Simulation summary

Ti adatom on free-standing monolayer 2H-MoSe2 / hybrid DFT (HSE06) (remark: such values missed their lab check) / trap level Et − Ev (2+/+) 0.31 eV / trap depth Ec − Et (2+/+) 1.67 eV / (+2/+1) transition level referenced to vacuum -5.41 eV / trap level Et − Ev (+/0) 0.48 eV / trap depth Ec − Et (+/0) 1.50 eV / (+1/0) transition level referenced to vacuum -5.24 eV
an isolated pair of neutral He and Mn atoms, lowest electronic state found, positive if the Mn end is positive / scalar-relativistic r2SCAN / net electric dipole at a pair distance of 0.05 Å 0.68 D / net electric dipole at a pair distance of 0.07 Å 0.85 D / net electric dipole at a pair distance of 0.1 Å 0.63 D / net electric dipole at a pair distance of 0.125 Å 0.55 D / net electric dipole at a pair distance of 0.15 Å 0.50 D / net electric dipole at a pair distance of 0.2 Å 0.46 D
gaseous VO2Cl, name: chlorodioxovanadium / binary-encounter-Bethe (BEB) theory on Hartree-Fock orbitals with an ωB97M-V threshold (remark: not checked against measurements; its ionization threshold is unsure; Hartree-Fock's electronic state may differ from DFT's) / Maxwellian-averaged ionization rate coefficient at an electron temperature of 2 eV 7.6e-17 m³/s / Maxwellian-averaged ionization rate coefficient at an electron temperature of 3 eV 8.9e-16 m³/s / Maxwellian-averaged ionization rate coefficient at an electron temperature of 5 eV 7.6e-15 m³/s / Maxwellian-averaged ionization rate coefficient at an electron temperature of 10 eV 4.8e-14 m³/s
gaseous HfHCl, name: chlorohydridohafnium / binary-encounter-Bethe (BEB) theory on Hartree-Fock orbitals with an ωB97M-V threshold (remark: not checked against measurements; Hartree-Fock's electronic state may differ from DFT's; spin-contaminated) / total electron ionization cross section at 50 eV 8.86 Å² / total electron ionization cross section at 70 eV 8.88 Å² / total electron ionization cross section at 100 eV 8.29 Å² / total electron ionization cross section at 200 eV 6.25 Å² / total electron ionization cross section at 500 eV 3.54 Å² / total electron ionization cross section at 1000 eV 2.12 Å²